{"compound": "GaAs (gallium arsenide)", "system": "temperature: 300, bands: hse06, carriers: electrons, doping: 19", "method": "AMSET (r2SCAN's bands fitted to HSE06's, with spin-orbit coupling)", "mobility of electrons at 300 K by AMSET [cm²/(V s)]": 6361, "mobility of electrons at 300 K by AMSET along the second-best axis [cm²/(V s)]": 6361, "share of polar phonons in the pure crystal's scattering of electrons at 300 K [%]": 89, "rate at which polar phonons scatter electrons in the pure crystal at 300 K [per ps]": 3.7, "mobility with 10¹⁹ electrons per cm³ at 300 K by AMSET [cm²/(V s)]": 1640, "conductivity with 10¹⁹ electrons per cm³ at 300 K by AMSET [S/cm]": 2628, "measured": "electron mobility 8500 cm²/(V s) (cubic, 300 K)"}
{"compound": "Cs1 In1 O2", "space_group": "R-3m", "system": "temperature: 300, carriers: electrons, doping: 20", "method": "AMSET in r2SCAN with spin-orbit coupling", "mobility of electrons at 300 K by AMSET [cm²/(V s)]": 73, "Seebeck coefficient with 10²⁰ electrons per cm³ at 300 K by AMSET [μV/K]": -46, "peak power factor with electrons at 300 K by AMSET [μW/(cm K²)]": 3.3}